r2SCAN+rVV10 shifted to the HSE06 gap run on Rb2BiNpSe4 [P2/m] finished: long-wavelength refractive index = 2.51, high-frequency dielectric constant = 6.29, refractive index at a wavelength of 589 nm = 2.74, long-wavelength birefringence = 0.249, birefringence (λ = 589 nm) = 0.397, E_onset (direct absorption, α = 1/μm) = 2.53 eV
r2SCAN shifted to the HSE06 gap run on LiTiCoSi [F-43m] finished: long-wavelength refractive index = 4.13, high-frequency dielectric constant = 17.1, refractive index at a wavelength of 589 nm = 5.34, E_onset (direct absorption, α = 1/μm) = 2.42 eV, calculated absorption onset relative to the band gap = 0.43 eV, E_onset (direct absorption, α = 10/μm) = 2.47 eV
r2SCAN+U+rVV10 shifted to the HSE06 gap run on NaTlV2Cl8 [R-3] finished: long-wavelength refractive index = 1.81, high-frequency dielectric constant = 3.27, refractive index at a wavelength of 589 nm = 1.85, long-wavelength birefringence = 0.005, birefringence (λ = 589 nm) = 0.006, V-number = 23
r2SCAN shifted to the HSE06 gap run on Li3SrVN3 [R-3] finished: long-wavelength refractive index = 2.31, high-frequency dielectric constant = 5.34, refractive index at a wavelength of 589 nm = 2.44, long-wavelength birefringence = 0.096, birefringence (λ = 589 nm) = 0.070, V-number = 14
r2SCAN shifted to the HSE06 gap run on La4CmN5 [I4] finished: long-wavelength refractive index = 3.00, high-frequency dielectric constant = 8.99, refractive index at a wavelength of 589 nm = 3.31, long-wavelength birefringence = 0.367, birefringence (λ = 589 nm) = 0.188, E_onset (direct absorption, α = 1/μm) = 0.85 eV
r2SCAN shifted to the HSE06 gap run on Cs3NdNb2O8 [P-3m1] finished: long-wavelength refractive index = 1.80, high-frequency dielectric constant = 3.24, refractive index at a wavelength of 589 nm = 1.83, long-wavelength birefringence = 0.034, birefringence (λ = 589 nm) = 0.036, V-number = 40
r2SCAN shifted to the HSE06 gap run on YbMg2RuH8 [P-3m1] finished: long-wavelength refractive index = 2.25, high-frequency dielectric constant = 5.08, refractive index at a wavelength of 589 nm = 2.66, long-wavelength birefringence = 0.032, birefringence (λ = 589 nm) = 0.051, E_onset (direct absorption, α = 1/μm) = 2.19 eV
r2SCAN shifted to the HSE06 gap run on AgPbAsO4 [P-1] finished: long-wavelength refractive index = 2.06, high-frequency dielectric constant = 4.25, refractive index at a wavelength of 589 nm = 2.13, long-wavelength birefringence = 0.057, birefringence (λ = 589 nm) = 0.072, V-number = 22